* barium platinum gallium silicide Ba<sub>2</sub>Pt<sub>4</sub>Ga<sub>3</sub>Si [P-4m2, no. 115]: r²SCAN mean Bader charge (Ba) 1.30 e, mean Bader charge (Pt) -1.16 e, mean Bader charge (Ga) 0.51 e, mean Bader charge (Si) 0.53 e
* intermetallic Er<sub>6</sub>MnBi<sub>2</sub> [P-62m, no. 189]: r²SCAN+rVV10 mean Bader charge (Er) 1.07 e, mean Bader charge (Mn) -2.47 e, mean Bader charge (Bi) -1.97 e
* lanthanum indium germanide La<sub>5</sub>In<sub>2</sub>Ge<sub>2</sub> [Cmce, no. 64]: r²SCAN mean Bader charge (La) 1.24 e, mean Bader charge (In) -1.44 e, mean Bader charge (Ge) -1.66 e
* C<sub>12</sub>H<sub>12</sub>Br<sub>2</sub>N<sub>2</sub>Zn [P-1, no. 2]: r²SCAN+rVV10 mean Bader charge (N) -1.37 e, mean Bader charge (H) 0.07 e, mean Bader charge (Zn) 1.12 e, mean Bader charge (C) 0.17 e, mean Bader charge (Br) -0.64 e
* rubidium sulfide Rb<sub>2</sub>S<sub>5</sub> [P2<sub>1</sub>2<sub>1</sub>2<sub>1</sub>, no. 19]: r²SCAN+rVV10 mean Bader charge (Rb) 0.82 e, mean Bader charge (S) -0.33 e
* La<sub>4</sub>AsP<sub>2</sub> [Cmcm, no. 63]: r²SCAN+rVV10 mean Bader charge (La) 1.40 e, mean Bader charge (As) -1.83 e, mean Bader charge (P) -1.89 e
* intermetallic Nb<sub>2</sub>FeNiSn<sub>2</sub> [I-42d, no. 122]: r²SCAN mean Bader charge (Nb) 1.09 e, mean Bader charge (Fe) -0.88 e, mean Bader charge (Ni) -1.03 e, mean Bader charge (Sn) -0.14 e
* tetragonal Pr<sub>2</sub>MoO<sub>6</sub> [I4<sub>1</sub>/acd, no. 142]: r²SCAN mean Bader charge (Pr) 2.24 e, mean Bader charge (Mo) 2.75 e, mean Bader charge (O) -1.21 e
* intermetallic Fe<sub>4</sub>Ni<sub>5</sub> [Immm, no. 71]: r²SCAN mean Bader charge (Fe) 0.30 e, mean Bader charge (Ni) -0.24 e
* intermetallic Ta<sub>5</sub>RhIr<sub>4</sub> [P4/mmm, no. 123]: r²SCAN mean Bader charge (Ta) 1.26 e, mean Bader charge (Rh) -1.09 e, mean Bader charge (Ir) -1.30 e
* Ca3PtGa3Sn2 [P-62m]: r²SCAN mean Bader charge (Ca) 1.35 e, mean Bader charge (Pt) -1.50 e, mean Bader charge (Ga) -0.02 e, mean Bader charge (Sn) -1.24 e
* BaSr2GeI8 [P2/m]: r²SCAN+rVV10 mean Bader charge (Ba) 1.52 e, mean Bader charge (Sr) 1.55 e, mean Bader charge (Ge) 0.82 e, mean Bader charge (I) -0.68 e
* Hf2V4Ga3N3 [C2/c]: r²SCAN mean Bader charge (Hf) 1.73 e, mean Bader charge (V) 1.14 e, mean Bader charge (Ga) -0.85 e, mean Bader charge (N) -1.82 e
* NiPd2Sn4 [C2/m]: r²SCAN mean Bader charge (Ni) -0.40 e, mean Bader charge (Pd) -0.69 e, mean Bader charge (Sn) 0.45 e
* LaMg5Ga2 [Immm]: r²SCAN mean Bader charge (La) 1.35 e, mean Bader charge (Mg) 1.11 e, mean Bader charge (Ga) -3.38 e
* sodium manganese molybdenum fluoride NaMnMoF<sub>6</sub> [P-31c, no. 163]: r²SCAN+U mean Bader charge (Na) 0.92 e, mean Bader charge (Mn) 1.65 e, mean Bader charge (Mo) 2.16 e, mean Bader charge (F) -0.79 e